DFT results

Calculations on orthorhombic Fe$_{4}$Co$_{4}$PtNi (space group Amm2) with PBEsol yield a density of states N(E) averaged over approximately E$_{F}$ ± 0.2 eV of 1.067 states/eV per atom, a spin polarisation near the Fermi level of -41.92 %, a Hill-averaged shear modulus G$_{H}$ of 87.62 GPa, an aggregate Young's modulus Y (VRH) of 230.0 GPa, a max. atomic spin moment m$_{s}$ of 2.686 μB and a Poisson's ratio (Voigt–Reuss–Hill average) of 0.312.
Calculations on rhombohedral SrNiGe$_{2}$ (11$\bar{2}$0) (space group R$\bar{3}$m) (film 6.0 angstroms in thickness) with r²SCAN+rVV10 (remark: doubtful) yield a density of states N(E) averaged over approximately E$_{F}$ ± 0.2 eV of 0.540 states/eV per atom.
Calculations on a neutral Te interstitial in triclinic TiMo$_{3}$S$_{6}$Te$_{2}$ (space group P1) (relative to the pure elements, supercell of 24 atoms) with PET-OMat-S (machine-learned potential) (remark: doubtful: it includes the strain energy of another functional's geometry) yield a formation enthalpy of 3.04 eV.
Calculations on BaSr3Cu4O6 (space group P1) with MACE-MPA-0+D3(BJ) (machine-learned potential) yield a polycrystalline transverse sound velocity of 2.048 km s⁻¹ and a θ$_{D}$^el of 256.8 K.
With PBEsol+D3(BJ), we obtain for Li2AgPSe4 (space group I-42m) a photon energy at which the absorption coefficient reaches 10 μm⁻¹ of 1.884 eV, a reflectivity at 589 nm of 33.15 %, a refractive index at 589 nm of 3.363, an extinction coefficient at 589 nm of 1.043, a refractive index at 193 nm of 2.432 and an extinction coefficient at 193 nm of 1.387.
With HSE06, we obtain for the (100) surface of BaIr2In5 (space group Immm) (10.9 Å film) (remark: doubtful: it includes the strain energy of another functional's geometry) a γ$_{surf}$ of 0.92 J/m2.
With LDA, we obtain for a 2D form of Pt1 Se4 V1 a max. atomic spin moment m$_{s}$ of 1.193 μB.
With LDA, we obtain for monoclinic NiAg$_{2}$Cu$_{4}$ (space group Cm) a density of states N(E) averaged over approximately E$_{F}$ ± 0.4 eV of 0.449 states/eV per atom.